PBEsol+D3(BJ) run on AgSn (Pmma, No. 51) (remark: doubtful: it includes the strain energy of another functional's geometry) finished: energy of formation = 0.03 eV/atom
GW (G0W0 from r²SCAN) run on ScGa2AlN4 (Amm2, No. 38), +1.5% strain along [100], no Poisson relaxation finished: calculated band gap = 3.59 eV